We ran TASK on an O vacancy near the interface of amorphous HfO2 on amorphous In3GaZn2O8 (2.9 Å into the amorphous In3GaZn2O8 from interface 1) (remark: one site in one model; shallow levels aren't counted; includes a wider rearrangement of the stack; a lower structure may be missing) and found that its stable charge state at the VBM of amorphous In3GaZn2O8 is 2 e and its most stable charge state when EF lies at the CBM of a-In3GaZn2O8 is 0.00 e.

We ran HSE06 hybrid DFT on oxygen vacancy near the a-Al2O3/a-In3GaZn2O8 interface (2.6 Å deep in a-In3GaZn2O8, measured from interface 1) (remark: one site in one model; shallow levels aren't counted; the defect moves or rebonds away from this site; a lower structure may be missing) and found that its stable charge state at the VBM of amorphous In3GaZn2O8 is 2 e and its most stable charge state when EF lies at the CBM of a-In3GaZn2O8 is 0.00 e.